DFT results

We ran r2SCAN+rVV10 on Fm-3m KBr(100) on Immm K2PtS2(001) and found that its work of separation (WoS) is 0.317 J/m2, its shortest nearest-neighbour distance across the interface is 3.18 Å and its interface dipole potential step ΔV is 1.38 eV.
When CaO(100) with a LaBi(100) overlayer is calculated with r2SCAN+rVV10 (remark: this method failed a lab check: work of separation), the work of separation (WoS) is 0.847 J/m2.
When Cs2PtCl6(110) with a Sb2Se3(100) overlayer is calculated with r2SCAN+rVV10, the work of separation (WoS) is 0.156 J/m2, the shortest nearest-neighbour distance across the interface is 3.16 Å and the interface dipole potential step ΔV is -0.118 eV.
We ran r2SCAN+rVV10 on Cs2SnCl6(100) with a WO3(001) overlayer and found that its work of separation (WoS) is 0.132 J/m2, its shortest nearest-neighbour distance across the interface is 3.12 Å and its interface dipole potential step ΔV is 0.740 eV.
When Ni3P(100) with a BaMoO3(100) overlayer, fit 2 is calculated with r2SCAN+rVV10, the work of separation (WoS) is 2.04 J/m2, the shortest nearest-neighbour distance across the interface is 1.87 Å and the work function of BaMoO3 minus that of Ni3P is -1.74 eV.
We ran r2SCAN+rVV10 on Ta3N5(110) with a hexagonal GaN(11-20) overlayer and found that its work of separation (WoS) is 1.67 J/m2, its shortest nearest-neighbour distance across the interface is 1.93 Å and its interface dipole potential step ΔV is 0.542 eV.
When Pd(001) on Y2O3(110) is calculated with r2SCAN+rVV10 (remark: this method failed a lab check: a work of adhesion's change between two substrates), the interfacial cleavage energy is 1.62 J/m2, the adhesion work (no more than twice the surface energy of the metal) is 1.62 J/m2 and the equilibrium contact angle is 103 °.
When RuAl2(111) with a KBr(100) overlayer is calculated with r2SCAN+rVV10, the work of separation (WoS) is 0.406 J/m2, the shortest nearest-neighbour distance across the interface is 2.69 Å and the interface dipole potential step ΔV is -1.90 eV.
We ran r2SCAN+rVV10 on Ca3SnO(110) with a CsCl(110) overlayer and found that its work of separation (WoS) is 0.379 J/m2, its shortest nearest-neighbour distance across the interface is 2.79 Å and its interface dipole potential step ΔV is -1.20 eV.
We ran r2SCAN+rVV10 on Ccce AuSn4(010) on P-4m2 CdZnTe2(100) [zincblende (110)] (remark: this method failed a lab check: work of separation) and found that its work of separation (WoS) is 0.416 J/m2.
We ran r2SCAN+rVV10 on P63/mmc Nd(0001) on P63mc AlN(10-10) (remark: this method failed a lab check: work of separation) and found that its work of separation (WoS) is 2.44 J/m2.
We ran r2SCAN+rVV10 on F-43m GaAs(110) on P-4m2 Ga2AsP(100) [zincblende (110)] and found that its work of separation (WoS) is 1.90 J/m2, its shortest nearest-neighbour distance across the interface is 2.36 Å and its interface dipole potential step ΔV is -0.0382 eV.
When monoclinic HfO2(10-1) with a HfSi(001) overlayer, fit 2 is calculated with r2SCAN+rVV10 (remark: this method failed a lab check: work of separation), the work of separation (WoS) is 1.58 J/m2.
When HfGeO4(001) with a MgO(100) overlayer is calculated with r2SCAN+rVV10, the work of separation (WoS) is 0.936 J/m2, the shortest nearest-neighbour distance across the interface is 1.92 Å and the interface dipole potential step ΔV is -1.50 eV.
When SrSnO3(001) with a SrHfO3(001) overlayer, fit 2 is calculated with r2SCAN+rVV10, the work of separation (WoS) is 3.33 J/m2, the shortest nearest-neighbour distance across the interface is 2.05 Å and the interface dipole potential step ΔV is -0.169 eV.
When CuBS2(101) with a rhombohedral LaAlO3(11-20) overlayer is calculated with r2SCAN+rVV10, the work of separation (WoS) is 1.14 J/m2, the shortest nearest-neighbour distance across the interface is 1.92 Å and the interface dipole potential step ΔV is -0.673 eV.
We ran r2SCAN+rVV10 on FeSe2(101) with a MgO(100) overlayer and found that its work of separation (WoS) is 0.440 J/m2, its shortest nearest-neighbour distance across the interface is 2.98 Å and its interface dipole potential step ΔV is -0.193 eV.
We ran r2SCAN+rVV10 on Ta(110) on TiN(110) (rock salt structure) and found that its interfacial cleavage energy is 3.98 J/m2, its adhesion work (no more than twice the surface energy of the metal) is 3.98 J/m2, its equilibrium contact angle is 66.9 ° and its interfacial spacing d is 1.91 Å.
When GaSb(100) with a KCl(100) overlayer is calculated with r2SCAN+rVV10, the work of separation (WoS) is 0.289 J/m2, the shortest nearest-neighbour distance across the interface is 2.67 Å and the interface dipole potential step ΔV is -1.46 eV.
We ran r2SCAN+rVV10 on Na3P(10-10) with a K2Te(111) overlayer and found that its work of separation (WoS) is 0.285 J/m2, its shortest nearest-neighbour distance across the interface is 3.05 Å and its interface dipole potential step ΔV is -0.362 eV.
When TiO2(101) [P42/mnm] with an InPO4(010) overlayer is calculated with r2SCAN+rVV10, the work of separation (WoS) is 0.854 J/m2, the shortest nearest-neighbour distance across the interface is 1.89 Å and the interface dipole potential step ΔV is 1.59 eV.
We ran r2SCAN+rVV10 on CuBSe2(101) with a ScB2(10-11) overlayer (remark: this method failed a lab check: work of separation) and found that its work of separation (WoS) is 2.01 J/m2.
When Ba3V2O8(01-12) with a RbF(100) overlayer is calculated with r2SCAN+rVV10, the work of separation (WoS) is 0.430 J/m2, the shortest nearest-neighbour distance across the interface is 2.60 Å and the interface dipole potential step ΔV is -0.871 eV.
When AlInP2(100) [zincblende (110)] with a ZrS3(001) overlayer is calculated with r2SCAN+rVV10, the work of separation (WoS) is 0.364 J/m2, the shortest nearest-neighbour distance across the interface is 2.08 Å and the interface dipole potential step ΔV is -0.00594 eV.
When LaYO3(100) with a LiF(100) overlayer is calculated with r2SCAN+rVV10, the work of separation (WoS) is 0.664 J/m2, the shortest nearest-neighbour distance across the interface is 1.86 Å and the interface dipole potential step ΔV is -0.903 eV.
We ran r2SCAN+rVV10 on La3TaO7(001) with a trigonal Si3N4(10-10) overlayer and found that its work of separation (WoS) is 2.72 J/m2 and its shortest nearest-neighbour distance across the interface is 1.61 Å.
When Hf2S(10-12) with a ZrN(100) overlayer is calculated with r2SCAN+rVV10, the work of separation (WoS) is 3.12 J/m2, the shortest nearest-neighbour distance across the interface is 2.07 Å and the work function of ZrN minus that of Hf2S is -1.75 eV.
We ran r2SCAN+rVV10 on PbBr2(100) with a MgCl2(0001) overlayer, fit 2 and found that its work of separation (WoS) is 0.119 J/m2, its shortest nearest-neighbour distance across the interface is 3.47 Å and its interface dipole potential step ΔV is 0.0209 eV.
We ran r2SCAN+rVV10 on hexagonal CdS(11-20) with a BeSe(110) overlayer and found that its work of separation (WoS) is 0.232 J/m2, its shortest nearest-neighbour distance across the interface is 1.98 Å and its interface dipole potential step ΔV is 0.572 eV.
When RuAl(110) with a WC(10-10) overlayer is calculated with r2SCAN+rVV10, the work of separation (WoS) is 5.18 J/m2, the shortest nearest-neighbour distance across the interface is 1.94 Å and the work function of WC minus that of RuAl is 0.620 eV.
We ran r2SCAN+rVV10 on Ta2O5(110) with a CaF2(111) overlayer and found that its work of separation (WoS) is 0.841 J/m2, its shortest nearest-neighbour distance across the interface is 2.09 Å and its interface dipole potential step ΔV is -0.747 eV.
We ran r2SCAN+rVV10 on KBiS2(10-11) with a MgCl2(0001) overlayer and found that its work of separation (WoS) is 0.140 J/m2, its shortest nearest-neighbour distance across the interface is 3.36 Å and its interface dipole potential step ΔV is -0.106 eV.